First-principles data

When BaInZn2Ge (Imm2) is calculated with HSEsol, the volume is 23 Å³ per atom.
When lead(II) zirconate (R3̄c) is calculated with GW (G₀W₀@HSE06), the computed band gap is 3.8 eV.
We ran PET-OMat-S (machine-learned potential) on Ru₂Ge₃ (P4̄c2) (+3% (001) biaxial strain) and found that its lowest optical phonon at the zone centre (negative if imaginary) is -38.53 cm⁻¹.
We ran DFT-PBEsol on orthorhombic bismuth metasilicate (Cmc2₁) (applied [001]–[010] shear of +2.4%) (remark: without LO-TO splitting) and found that its top optical phonon is 1007 cm⁻¹.
When Ta2VNi (P4/mmm) is calculated with vdW-DF3-opt1, the density of states within about 0.2 eV of the Fermi level is 1.054 states/eV per atom and the mean Fermi velocity is 3.207 10⁵ m/s.
We ran DFT-HSE06 on RhPt₂Sn₂ (P3̄m1) (lattice parameters set to RhPt₂Ga₂ values) and found that its computed band gap is 0.0 eV.
When Rh₂Cu₃ (R3̄m) is calculated with DFT-HSE06, the bulk modulus is 179 GPa.
When RuCuAl (I4mm) is calculated with r2SCAN+rVV10, the volume is 13 Å³ per atom.
We ran rVV10 on NbTiMoS₆ (P3m1) and found that its bulk modulus is 52 GPa.
When VNO (P2₁/c) is calculated with PET-OMAD-S (machine-learned potential), the bulk modulus is 247 GPa.
When IrRuCu2Al4 (Cmm2) is calculated with DFT-PBEsol, the lowest optical phonon at the zone centre (negative if imaginary) is 107.0 cm⁻¹, the electron-phonon coupling constant λ is 0.246 and the electrons' mean free path at 300 K is 10.01 nm.
As measured, LaFeO3 (orthorhombic perovskite, Pnma) has a saturation moment per atom of 0.0088 μB (single crystal, in a saturating field, weak ferromagnetic moment of canted antiferromagnet, bulk). When rhombohedral lanthanum iron oxide is calculated with vdW-DF-C09, the net moment is 0.7 μB per atom.
We ran DFT-HSE06 on Zr5In3 (Cmmm) (remark: without LO-TO splitting) and found that its top optical phonon is 202 cm⁻¹.
We ran DFT-PBEsol on V₂Zn₅Pt (C222) and found that its lowest optical phonon at the zone centre (negative if imaginary) is 48.99 cm⁻¹.
We ran vdW-DF3-opt2 on ScPd₂Cu (I4/mmm) and found that its density of states within about 0.2 eV of the Fermi level is 0.316 states/eV per atom and its mean Fermi velocity is 6.476 10⁵ m/s.
We ran DFT-r2SCAN on In₃GaAsPSb₂ (Cm) (-1.5% (001) biaxial strain) and found that its lattice constant a is 14.23 Å, its lattice constant b is 4.299 Å, its lattice constant c is 7.663 Å, its density is 5.481 g/cm³, its mean distance to the nearest neighbour is 2.550 Å and its shortest distance from In to its first shell of neighbours is 2.607 Å.
When Fe₈CoNi₃ (C2/m) is calculated with DFT-HSE06, the density of states within about 0.4 eV of the Fermi level is 0.334 states/eV per atom, the spin polarisation near the Fermi level is -34.23 % and the largest spin moment on one atom is 3.337 μB.
When LaNi₂ (Fd3̄m) (lattice parameters set to LaRh₂ values) is calculated with rVV10, the net moment is 0.0 μB per atom.
When TiTaNbAl₉ (Fmm2) is calculated with MACE-MPA-0 (machine-learned potential), the energy of formation is -0.4 eV per atom.
We ran DFT-HSE06 on Ca₂MgNi₂ (Immm) and found that its energy of formation is -0.1 eV per atom.
We ran r2SCAN-L on Zr₂CO (P4/mmm) and found that its volume is 13 Å³ per atom.
When Hf₂O (Pnnm) is calculated with HSE12s, the computed band gap is 0.0 eV.
We ran vdW-DF3-opt2 on MgZnI2 (P63/mmc) and found that its energy of formation is -0.8 eV per atom.
When MgSrZn₂O₄ (I4̄2m) is calculated with DFT (LDA) (remark: doubtful: it includes the strain energy of another functional's geometry), the energy of formation is -2.3 eV per atom.